DFT results

| Compound | Symmetry | Functional | Vibrational Helmholtz free energy at 50 K [meV atom⁻¹] | Vibrational Helmholtz free energy at 100 K [meV atom⁻¹] | Vibrational Helmholtz free energy at 200 K [meV atom⁻¹] | Vibrational Helmholtz free energy at 298 K [meV atom⁻¹] | Vibrational Helmholtz free energy at 600 K [meV atom⁻¹] | Vibrational Helmholtz free energy at 1000 K [meV atom⁻¹] |
|---|---|---|---|---|---|---|---|---|
| monoclinic Li6Zr2O7 | C2/c | r²SCAN | 69 | 68 | 61 | 47 | -31 | -190 |
| tetragonal ordered Zr0.5Ti0.5N | P4/mmm | r²SCAN | 64 | 63 | 55 | 40 | -44 | -211 |